At the r2SCAN level, C2 Mg1 O6 Sn1 in R-3 shows an electron density of states mass of 4.2 m_e, an effective density of conduction states at 300 K of 2.2e+20 per cm³, a distance to the next conduction band of 0.74 eV, a hole mass of 3.1 m_e, a hole density of states mass of 9.1 m_e and an effective density of valence states at 300 K of 6.8e+20 per cm³.

According to r2SCAN, Cd3SnS2F6 in C2/m has a hole mass (normal to the ab plane) of 0.92 m_e, a hole mass (along b) of 15 m_e and a hole mass (along a) of 20 m_e.